ωB97M-V//ωB97X-D3(BJ) run on gas-phase dissociative electron attachment e⁻ + Ru(allyl)2(CO) → Ru(allyl)(CO) + allyl⁻ (remark: not checked against measurements) finished: Eth (thermochemical, 0 K) = 2.30 eV
one-shot HSE06 on r²SCAN+rVV10 orbitals and geometries run on substrate-free ZrO2 film 8 cation layers thick, cut parallel to the (112) plane of the tetragonal P42/nmc crystal, indexed on a 3.6 × 3.6 × 5.2 Å cell, with 3 × (O replaced by 2 F) on each face per 37 Å² cell (remark: not checked against measurements) finished: bulk energy difference ΔE, parent phase minus monoclinic (P21/c) phase = 96.6 meV per cation
ωB97M-V//ωB97X-D3(BJ) run on gas-phase dissociative electron attachment e⁻ + InEt3 → InEt2 + C2H5⁻ (remark: not checked against measurements) finished: Eth (thermochemical, 0 K) = 2.71 eV
PBE0-D3(BJ)//ωB97X-D3(BJ) run on gaseous Rh(Me-amd)⁻, quartet, anion of: (N,N'-dimethylacetamidinato)rhodium (remark: the doublet is spin-contaminated, so the true gap may differ much; a ground state's spin is unsure) finished: electronic spin-state splitting E_doublet − E_quartet = 0.06 eV
harmonic transition-state theory on rev-vdW-DF2 run on surface reaction RhCl(CO)2_ads → Rh(CO)2_ads + Cl_ads on Rh(111) with 9.9 × 10¹⁴ cm⁻² of preadsorbed O, 1.01 nm² cell (remark: this method missed its lab check on clean surfaces' barriers; the layer rearranges into a higher form than its reference, and a lower one may exist; the search may have missed a lower arrangement of the layer) finished: log10 kf(200 °C) in s⁻¹ = 5.7, log10 kf(300 °C) in s⁻¹ = 6.9, log10 kf(400 °C) in s⁻¹ = 7.8, common logarithm of the rate constant of the back reaction in s⁻¹ per site, at 300 °C and unit coverages = 11.2, log10(reaction probability per collision from the gas) at 300 °C, site blocking by the layer ignored = 0.0
RPBE//r²SCAN+rVV10 run on hydroxylated tetragonal SrTiO3(001), SrO-ended, with 3.3 OH that bridge two Sr and 3.3 lattice OH per nm², etch step *Sr + *OH + HCl(g) → *Sr-Cl + H2O(g) (HCl turning OH into H2O, with its Cl going to Sr), 1.21 nm² cell (remark: not checked against measurements; a better way to the gas may need less; the surface is metastable, as it has a lower form) finished: E_des(product) = 0.67 eV
r2SCAN run on C (space group Fd-3m), point defect Mn(i), charge +1 (remark: rough, as a distortion around the defect is nearly unstable) finished: Mn–C stretching force constant for the nearest C atom = 22.0 eV/Å², k_stretch(Mn–C) for the 2nd–4th closest C atoms to Mn = 23.7 eV/Å², bond-stretching force constant k between Mn and its 5th through 7th closest C atoms = 14.4 eV/Å², bond-stretching force constant k between Mn and its 8th through 10th closest C atoms = 13.8 eV/Å²
PBEsol on rescaled r²SCAN geometries run on Ru (space group P63/mmc), free-standing 1.88 nm thick (10-10) film, 16 atomic layers, both faces Ru-terminated and cut 0.78 Å above the next layer (remark: not checked against measurements) finished: energy per atom relative to the bulk crystal at 0 K = 0.304 eV per atom, surface excess energy based on nominal area at 0 K = 3.42 J/m2
HSE06-D3(BJ)//r²SCAN+rVV10 with a ωB97M-V cluster correction run on α-cristobalite SiO2(101) with 4.9 single silanols per nm², etch step (*O)Si(CH3)3 + H2O(g) → *OH + Si(CH3)3(OH)(g) (H2O breaking the last Si-O back bond), 1.63 nm² cell (remark: not checked against measurements) finished: adsorption energy E_ads before reaction (negative = exothermic) = -0.62 eV, ΔE (separated reactants → separated products) = 0.52 eV, reaction energy from separated reactants to adsorbed products = -0.42 eV, E_des of the gaseous product = 0.93 eV
rev-vdW-DF2//r²SCAN+rVV10 run on pristine W(110), reaction [C2H5O]* + Hf(OtBu)4 → OtBu* + [C2H5O]Hf(OtBu)3 (Hf(OtBu)4 = tetrakis(tert-butoxo)hafnium) at a full inhibitor layer of ethanol (bound by EtOH → C2H5O* + ½ H2; 6.7 per nm²), 1.48 nm² cell (remark: not checked against measurements; from a constrained structure, not a true saddle) finished: transition-state energy referenced to the reactants at infinite separation = 4.97 eV, Ea from the adsorbed state = 5.66 eV
HSE06 on r²SCAN+rVV10 geometries run on layered hexagonal (held flat) GaN with Sc on 16.7% of the cation sites, clamped to the wurtzite phase's (0001) plane at +3% biaxial strain, one quasi-random Ga40Sc8N48 cell (remark: this method missed its lab check) finished: calculated band gap Eg (counting any defect levels) = 2.87 eV
PBEsol ΔSCF on HSE06 geometries run on Si3N4/GaN (polar faces), Si atom (bonded to 3 N at 1.68 to 1.72 Å and 1 Si at 2.33 Å; 4.0 Å from the defect's centre; 2.3 Å into the amorphous Si3N4 from the interface at the N face (000-1) of GaN) at an N vacancy (charge -1; 5.5 Å into the amorphous Si3N4 from the interface at the Ga face (0001) of GaN) in a stack (remark: atoms' shifts narrowly missed their lab check; one small model of the interface; includes a wider rearrangement of the stack; atoms move off their sites; a bond of the stack has broken; the frozen core made Si's shifts 12% too large in test molecules) finished: Si 2p BE shift (reference: mean peak position inside the amorphous Si3N4, defect absent) = -1.21 eV, initial-state component of the Si 2p binding-energy shift, referenced to the average peak position inside the pristine a-Si3N4 = -1.08 eV, screening contribution to the Si 2p binding-energy shift with respect to the average inside the a-Si3N4 without the defect = -0.13 eV
harmonic transition-state theory on rev-vdW-DF2 run on H-transfer step from adsorbed SiHF2 to the Ir(211) surface, SiHF2* → SiF2* + H* (remark: this method missed its lab check on barriers; the saddle is mainly another motion than the bond's breaking) finished: log10 kf(200 °C) in s⁻¹ = 11.8, log10 kf(300 °C) in s⁻¹ = 11.9, log10 kf(400 °C) in s⁻¹ = 12.0, common logarithm of the rate constant of the back reaction in s⁻¹ per site, at 300 °C and unit coverages = 0.2
ωB97M-V/C-PCM//B3LYP-D4 run on the aqueous cleavage of the Si-Ge bond of SiH(GeH3)(SiH3)-GeH3 (a cluster model of SiGe) by HF, 3 further explicit waters, etchant at 1 mol/L, associative path (remark: this method missed its lab check; in ωB97M-V/SMD it lies below a neighboring minimum, so is no barrier from that side) finished: ΔG‡(TS1) relative to separated reactants (Si–F formation + 2 H transfers, 25 °C) = 93.7 kJ/mol, ΔG‡ for H transfer via TS3 measured from the separated reactants at 25 °C = 103.3 kJ/mol
r²SCAN on an unrelaxed geometry taken from a crystal run on gaseous Ru(C5H6ClO2)3 (C5H6ClO2 has SMILES CC(=O)C(Cl)=C(C)[O-]), from the crystal with space group C2/c, 2 formula units per primitive cell, hypothetical packing copied from the Fe analogue finished: energy of the S = 3/2 state relative to the S = 1/2 state = 183 kJ/mol
r2SCAN run on amorphous In-Ga oxide (In:Ga = 1:1), Ga atom (bonded to 4 O; 3.69 Å from the defect) at an O vacancy (charge 0; the missing O was bonded to 2 In and 1 Ga; nearest metals In at 1.6 Å, In at 1.8 Å, Ga at 2.2 Å, Ga at 3.6 Å and Ga at 3.7 Å) (remark: such values missed their lab check; a learned potential made the glass) finished: C_Q(⁷¹Ga) = 22.3 MHz, asymmetry parameter η of the electric field gradient tensor = 0.33